PBEsol on rescaled r2SCAN geometries predicts that Ar hopping between interstitial positions in cubic tantalum(IV) carbide (space group Fm-3m) (at the energy minimum Ar displaces one C atom and sits on its lattice site) (remark: not checked against measurements; the small cell strains the interstitial, raising its energy; the small cell strains the saddle, raising its energy; a lower path may have been missed) has a classical energy barrier to three-dimensional migration (no ZPE) of 3.40 eV and an activation energy for three-dimensional migration including r2SCAN zero-point energy of 3.40 eV.
r2SCAN+rVV10 on rescaled r2SCAN geometries gives O hopping between interstitial positions in cubic titanium(IV) carbide (space group Fm-3m) (at the energy minimum O displaces one C atom and sits on its lattice site) (remark: not checked against measurements; a lower path may have been missed) a classical energy barrier to three-dimensional migration (no ZPE) of 4.28 eV and an activation energy for three-dimensional migration including r2SCAN zero-point energy of 4.27 eV.
RPBE on rescaled r2SCAN geometries predicts that He hopping between interstitial positions in cubic elemental tantalum (space group Im-3m) (remark: not checked against measurements) has a classical energy barrier to three-dimensional migration (no ZPE) of 0.08 eV and an activation energy for three-dimensional migration including r2SCAN zero-point energy of 0.07 eV.